Calculated properties

According to HSEsol+SOC, NbO (Pm-3m) (+3% biaxial strain in the (110) plane, other dimensions held) has a calculated band gap Eg of 0.0 eV. As measured, unstrained NbO (NaCl type, Pm-3m) has a band gap of 0 eV (a metal, no gap).
According to r²SCAN, Ni3Si (Pm-3m) (-1% uniaxial strain along [110]) (remark: without LO-TO splitting) has a highest phonon wavenumber at q = 0 (without LO–TO splitting) of 345 cm-1.
At the PBEsol level, Ac3KCs2Te6 (C2/m) shows a hole effective mass (harmonic mean over directions) of 0.455 m_e, a Hill shear modulus of 13.37 GPa, a polycrystalline Young's modulus (Hill) of 34.02 GPa, a maximum phonon frequency at Γ (simulation cell) of 119.4 cm-1, a mixing enthalpy with respect to R-3m CsAcTe2 and R-3m KAcTe2 of 8.630 meV/atom and a ν_VRH of 0.272.
According to PET-OMAD-S (machine-learned potential), PtLuSi (Pnma) (remark: without LO-TO splitting) has a highest phonon wavenumber at q = 0 (without LO–TO splitting) of 328 cm-1.
At the r²SCAN level, zinc-blende SiGe ([001]–[110] shear strain: +3%) shows a ⟨dNN⟩ of 2.384 Å, a shortest Si–X distance (X in the first shell) of 2.384 Å and a maximum first-shell bond length around silicon of 2.418 Å.
According to MACE-MPA-0 (machine-learned potential), Tl2PdCl3Br (Amm2) (-0.8% uniaxial strain along [001]) has an energy relative to the unstrained structure of 0.086 meV/atom and a uniaxial stress (tension positive) of -0.094 GPa.
At the MACE-MPA-0 (machine-learned potential) level, InHg2CuS4 (Cm) (using the CuHg2InSe4 cell parameters) (remark: doubtful: this method may have relaxed the cell to another structure than the given one) shows a lowest zone-center optical phonon frequency (negative if imaginary) of 26.96 cm-1.
At the PBEsol level, InAgSr (Imm2) ((001) plane strained biaxially by -1.5%) shows a cell volume per atom of 26 A^3/atom.
According to rVV10, Nb3TiS8 (C2/m) has a cell volume per atom of 20 A^3/atom.
According to r²SCAN, GaInSe2 (Cc) has an E_f of -0.6 eV atom⁻¹.
According to PBEsol, Ti3Si4C7 (R3m) has an E_f of -0.1 eV atom⁻¹.
At the HSEsol level, ZnPbS2 (Pmn2_1) (external pressure of 1 GPa) shows a calculated band gap Eg of 0.8 eV.
According to r²SCAN, CdLi2GeSe2Te2 (Fmm2) ((010) plane strained biaxially by +2%) has a cell volume per atom of 29 A^3/atom.
At the HSE06+BSE level, RbLiBr2 (Immm) (at 3 GPa) shows a 589 nm refractive index with excitonic contributions included of 1.867.
According to LDA, InSiS3 (C2/m) has an E_f of -0.7 eV atom⁻¹.
According to r²SCAN, Sn2MgS2Se (Immm) has a cell volume per atom of 23 A^3/atom.